{"compound": "2×1 reconstruction of the clean Si(001) surface", "system": "reaction Ge2H6(g) → Ge2H5* + H* (dissociative adsorption; Ge2H5 goes to the Ge atom and H to the Si atom) at neighbouring atoms of two dimers in one row (bare Si and bare Ge), 2.36 nm² simulation cell", "method": "RPBE//r2SCAN+rVV10", "remark": "not checked against measurements", "adsorption energy prior to reaction, negative for binding [eV]": 0.08, "reaction energy with the separated reactants as the zero of energy, to the product [eV]": -1.23}